crystal	space group	system	theory	remark	result
tetragonal La2Ir3GaSi4	P-4m2	-	r²SCAN	-	mean density of states in a window of roughly ±0.2 eV centred on EF 0.584 states/eV per atom
orthorhombic AsSbSTe2	Imm2	-	OFR2	-	mean density of states in a window of roughly ±0.2 eV centred on EF 0.596 states/eV per atom
trigonal Nb3CrAl2C2	P3m1	-	vdW-DF	-	mean density of states in a window of roughly ±0.2 eV centred on EF 0.439 states/eV per atom
triclinic Ag5Al4	P-1	uniaxial strain ε = -1.5% along [001]	r²SCAN	-	mean density of states in a window of roughly ±0.2 eV centred on EF 0.193 states/eV per atom; strain energy 1.724 meV per atom; axial stress under uniaxial loading (tensile positive) -2.372 GPa
orthorhombic TaZr2TiN2	Amm2	-	SCAN	-	mean density of states in a window of roughly ±0.2 eV centred on EF 0.425 states/eV per atom
rhombohedral ZrWTi3C5	R3m	-	mBEEF	-	mean density of states in a window of roughly ±0.2 eV centred on EF 0.221 states/eV per atom
cubic TaRu2In	Fm-3m	-	r²SCAN	doubtful: the average over energy may be far from the value at the Fermi level itself, and can even change the other way	mean density of states in a window of roughly ±0.2 eV centred on EF 0.128 states/eV per atom
rhombohedral SnPbAs2	R3m	shear strain of +2.4% between the [11-20] and [1-100] directions	HSE06	-	mean density of states in a window of roughly ±0.2 eV centred on EF 0.383 states/eV per atom; mean carrier speed at the Fermi energy 8.377 10⁵ m/s
hexagonal La6CoSn2	P-62m	under biaxial strain of +0.75% in the (0001) plane	r²SCAN	-	mean density of states in a window of roughly ±0.2 eV centred on EF 1.268 states/eV per atom; strain energy 0.825 meV per atom; mean in-plane stress σ∥ (positive = tensile) 0.572 GPa
trigonal Pt2ZrS3Te3	P3m1	using the Hf2ZrS3Te3 cell parameters	HSE06	-	mean density of states in a window of roughly ±0.2 eV centred on EF 0.145 states/eV per atom
hexagonal Ti4PbSiN2	P-6m2	using the Ti4SnSiN2 cell parameters	WC	-	mean density of states in a window of roughly ±0.2 eV centred on EF 0.638 states/eV per atom
orthorhombic La2Rh2PdSn3	Amm2	-	r²SCAN	-	mean density of states in a window of roughly ±0.2 eV centred on EF 0.572 states/eV per atom